Calculated properties

| compound | case | method | remark | result |
|---|---|---|---|---|
| P substituting for Si at the TaSi₂(10-10)/Si(001) interface | sheet concentration of 1.12×10¹⁴ atoms/cm² | DFT-r2SCAN | an idealized interface; this method failed its lab check | n-type SBH modulation by the interfacial dopant, relative to the undoped contact 0.00 eV |
| orthorhombic V₂C (110)/rhombohedral SbI₃ (10-11) junction | - | r²SCAN+rVV10 | - | minimum distance across the interface d_min 2.65 Å; interface dipole -0.66 eV |
| WB on diamond(001) | - | r²SCAN with HSE06 band edges | this method failed its lab check | barrier height ΦBn 4.36 eV; barrier height ΦBp 0.94 eV |
| monolayer HfSe2 on Pt(111) | - | r²SCAN+rVV10 with HSE06 band edges | this method failed a lab check: a barrier's change between two contacts, against spectra | barrier height ΦBn 0.451 eV; barrier height ΦBp 0.685 eV |
| nickel substitution for platinum at the PtSi(110)/Si(111) interface | sheet concentration of 1.3×10¹⁴ atoms/cm² | DFT-HSE06 | an idealized interface; the same calculation in r2SCAN failed its lab check | E(Pt site, 2nd PtSi atomic layer) − E(main interface site) 0.00 eV; ΔE (substituting for Pt in bulk PtSi, relative to the main interface site) -0.15 eV |
| ZrNCl on In2Se3-oct | - | r²SCAN+rVV10 | - | interlayer binding energy per unit area 11.86 meV/Å^2; interfacial distance 3.464 Å; interface dipole -0.072 eV |
| Y3Si5 on Si(110), with segregated Te | - | r²SCAN with HSE06 band edges | this method failed its lab check | barrier height ΦBn 0.23 eV; barrier height ΦBp 0.89 eV |
| PbI2 on MoO3 | - | r²SCAN+rVV10 with HSE06 band edges | unreliable, as it has next to no gap; this method failed a lab check: barrier for holes | valence band offset Ev(bottom layer) − Ev(top layer) -2.388 eV |
| Fd-3m YRh2(100) on Pca21 ZrO2(100) | - | r²SCAN+rVV10 | this method failed a lab check: work of separation | work of separation 2.14 J m-2 |
| cubic LaSb (100)/tetragonal MnF₂ (110) junction | - | r²SCAN+rVV10 | this method failed a lab check: work of separation | work of separation 0.82 J m-2 |
| F-43m InAs(110) on F-43m CdS(110) | - | DFT-HSE06 | - | valence band offset Ev(film) − Ev(substrate) 1.40 eV |
| hexagonal MnSb (10-11)/InSe (0001) (P6₃/mmc) junction | - | r²SCAN+rVV10 | this method failed a lab check: work of separation | work of separation 0.71 J m-2 |
| Pnma TiSi(210) on I41/a HfGeO4(001) | - | r²SCAN+rVV10 | this method failed a lab check: work of separation | work of separation 1.26 J m-2 |
| tetragonal MoO₂ (100)/cubic GaSb (110) junction | - | r²SCAN+rVV10 | - | minimum distance across the interface d_min 1.89 Å; interface dipole 0.30 eV |
| monoclinic Pt₅Se₄ (001)/orthorhombic Ag₂BaSnS₄ (001) junction | - | r²SCAN+rVV10 | - | minimum distance across the interface d_min 2.41 Å; interface dipole 0.75 eV |
| crystalline Ta₃WN₄ in contact with amorphous HfSiO₄, interfacial oxygen 7 nm⁻² | - | DFT-r2SCAN | a learned potential made the glass | Φm of the separated electrode 6.393 eV |
| P-4m2 AlGaAs2(112) [zincblende (110)] on I-42d CuAlSe2(110), fit 2 | - | DFT-HSE06 | not checked against measurements | valence band offset Ev(film) − Ev(substrate) 0.43 eV; conduction band offset Ec(film) − Ec(substrate) -0.12 eV |
| amorphous Sc₀.₆Si₀.₄O₁.₀₃N₀.₄₄/Si stack | - | r²SCAN with hybrid band edges | a learned potential made the glass; this method failed its lab check | electron tunneling barrier 1.802 eV; hole tunneling barrier 2.37 eV |
| amorphous LaO₁.₂₉N₀.₁₄/4H-SiC stack | - | r²SCAN with hybrid band edges | a learned potential made the glass; this method failed a lab check: barrier for electrons | electron tunneling barrier 0.221 eV |
| ScB12 on Ge(110) | - | r²SCAN with HSE06 band edges | this method failed its lab check | barrier height ΦBn 0.54 eV; barrier height ΦBp 0.11 eV |
| Pnma Nb2C(011) on I-42d CdGeAs2(100) | - | r²SCAN+rVV10 | this method failed a lab check: work of separation | work of separation 2.47 J m-2 |
| MgS0.3125Te0.6875/GaSb on GaSb(110) | - | HSE06+SOC | - | valence band offset Ev(first layer) − Ev(second layer) -1.669 eV; theoretical band gap of the first layer 2.735 eV; theoretical band gap of the second layer 0.593 eV |
| In₀.₀₆₂₅Ga₀.₉₃₇₅As₀.₆₈₇₅P₀.₃₁₂₅–In₀.₄₃₇₅Ga₀.₅₆₂₅As₀.₅P₀.₅ heterointerface on a (001) AlAs substrate | - | HSE06+SOC | - | conduction band offset Ec(second layer) − Ec(first layer) -0.150 eV; valence band offset Ev(first layer) − Ev(second layer) 0.057 eV; theoretical band gap of the first layer 1.438 eV; theoretical band gap of the second layer 1.345 eV |
| film of orthorhombic InGaN₂ (010) [wurtzite (10-10)] on orthorhombic SrGd₂O₄ (101) | - | r²SCAN+rVV10 with HSE06 band edges | 4f levels left out | valence band offset Ev(film) − Ev(substrate) 2.04 eV; conduction band offset Ec(film) − Ec(substrate) -1.46 eV |